Simulation summary

Formula; Space group; System; Method; Remark; Result
ordered Ga₀.₇₅Al₀.₂₅P; No. 215; Sb_P, ordered structure, atoms exchanged with the bulk elements; r²SCAN with HSE06 band edges; not checked against measurements; "formation energy (E_F = E_g/2) 1.21 eV; equilibrium charge state for a mid-gap Fermi level 0.00 e"
ordered Sc₀.₁₂₅Al₀.₈₇₅N; No. 8; Mn_Al, ordered alloy, Wyckoff position 2a, coordinated by 4 N at an average distance of 1.91 Å, chemical potentials referenced to the elemental phases; rev-vdW-DF2 with HSE06 band edges; not checked against measurements; "formation energy (E_F = E_g/2) 3.38 eV; equilibrium charge state for a mid-gap Fermi level 0.00 e"
α-As₂Te₃; No. 12; K_As, 4i Wyckoff site, 3 Te neighbours, mean distance 2.67 Å, chemical potentials set to the elemental phases; rev-vdW-DF2 with HSE06 band edges; "a lower state may be missing; not checked against measurements"; "formation energy (E_F = E_g/2) -0.81 eV; equilibrium charge state for a mid-gap Fermi level -2 e"
MgZnSe2; P-4m2; Co on Mg's site, an ordered alloy, with the pure elements as reservoirs; HSE; "a hybrid suits this metal reservoir poorly; not checked against measurements"; "formation energy (E_F = E_g/2) 1.19 eV; equilibrium charge state for a mid-gap Fermi level 0.00 e; defect formation energy ΔH_D,q (q = 0, E_F = E_V) 1.19 eV; defect formation energy ΔH_D,q (q = -1, E_F = E_V) 4.11 eV"
Zn4SeS3; P-43m; interstitial Pd, an ordered alloy, with the pure elements as reservoirs; HSE; "a lower state may be missing; a hybrid suits this metal reservoir poorly; not checked against measurements"; "formation energy (E_F = E_g/2) 1.45 eV; equilibrium charge state for a mid-gap Fermi level 0.00 e; defect formation energy ΔH_D,q (q = +2, E_F = E_V) 0.36 eV; defect formation energy ΔH_D,q (q = +1, E_F = E_V) 0.49 eV; defect formation energy ΔH_D,q (q = 0, E_F = E_V) 1.45 eV"
ordered Ga₀.₂₅Al₀.₇₅P; No. 215; Gd_Ga, ordered structure, atoms exchanged with the bulk elements; r²SCAN with HSE06 band edges; "not converged with the cell's size; the guest's 4f shell is frozen; not checked against measurements"; "formation energy (E_F = E_g/2) -0.33 eV; equilibrium charge state for a mid-gap Fermi level 0.00 e"
3R-MoS2; R3m; Bi on Mo's site, with the pure elements as reservoirs; r²SCAN+rVV10 with HSE06 band edges; not checked against measurements; "formation energy (E_F = E_g/2) 6.31 eV; equilibrium charge state for a mid-gap Fermi level -1 e"
rhombohedral Bi₂Se₃; No. 166; Ni_Bi, chemical potentials referenced to the elemental phases; rev-vdW-DF2 with HSE06 band edges; not checked against measurements; "formation energy (E_F = E_g/2) 1.60 eV; equilibrium charge state for a mid-gap Fermi level -1 e"
zinc blende CdS; -; Pdᵢ, chemical potentials referenced to the elemental phases; HSE; "a lower state may be missing; a hybrid suits this metal reservoir poorly; not checked against measurements"; "formation energy (E_F = E_g/2) 1.04 eV; equilibrium charge state for a mid-gap Fermi level 0.00 e; defect formation energy ΔH_D,q (q = +2, E_F = E_V) 0.07 eV; defect formation energy ΔH_D,q (q = +1, E_F = E_V) 0.10 eV; defect formation energy ΔH_D,q (q = 0, E_F = E_V) 1.04 eV"
TeZn; -; Be_Zn, chemical potentials referenced to the elemental phases; rev-vdW-DF2 with HSE06 band edges; not checked against measurements; "formation energy (E_F = E_g/2) 0.14 eV; equilibrium charge state for a mid-gap Fermi level 0.00 e"
Al8SbAs7; F-43m, no. 216; Br incorporated on the As sublattice, ordered alloy, 24g site, 4 Al nearest neighbours at a mean 2.47 Å, elemental reservoirs; r²SCAN with HSE06 band edges; not checked against measurements; "formation energy (E_F = E_g/2) 1.26 eV; equilibrium charge state for a mid-gap Fermi level 2 e"
CuAu-ordered GaAlAs2; P-4m2; Sr on Al's site, an ordered alloy, with the pure elements as reservoirs; HSE; not checked against measurements; "formation energy (E_F = E_g/2) 1.52 eV; equilibrium charge state for a mid-gap Fermi level -1 e; defect formation energy ΔH_D,q (q = 0, E_F = E_V) 1.84 eV; defect formation energy ΔH_D,q (q = -1, E_F = E_V) 2.44 eV"
orthorhombic Bi₂O₉SrTa₂; No. 36; Pt_Ta, chemical potentials referenced to the elemental phases; rev-vdW-DF2 with HSE06 band edges; not checked against measurements; "formation energy (E_F = E_g/2) 9.07 eV; equilibrium charge state for a mid-gap Fermi level -1 e"
rhombohedral Sb2Te3; R-3m; interstitial Zn, with the pure elements as reservoirs; HSE; "an unsure finite-size correction; a lower state may be missing; not checked against measurements"; "formation energy (E_F = E_g/2) 0.33 eV; defect formation energy ΔH_D,q (q = +2, E_F = E_V) -0.14 eV"
ordered Ga₀.₈₇₅Al₀.₁₂₅As; No. 216; Sc_Al, ordered structure, atoms exchanged with the bulk elements; rev-vdW-DF2 with HSE06 band edges; not checked against measurements; "formation energy (E_F = E_g/2) -0.05 eV; equilibrium charge state for a mid-gap Fermi level 0.00 e"
C-type O₃Sc₂; -; Fe_Sc, Wyckoff 8a site with 6 O neighbours, mean distance 2.12 Å, chemical potentials set to the elemental phases; HSE; "a hybrid suits this metal reservoir poorly; not checked against measurements"; "formation energy (E_F = E_g/2) 5.27 eV; equilibrium charge state for a mid-gap Fermi level 0.00 e; defect formation energy ΔH_D,q (q = +3, E_F = E_V) 3.45 eV; defect formation energy ΔH_D,q (q = +2, E_F = E_V) 3.62 eV; defect formation energy ΔH_D,q (q = +1, E_F = E_V) 4.34 eV; defect formation energy ΔH_D,q (q = 0, E_F = E_V) 5.27 eV"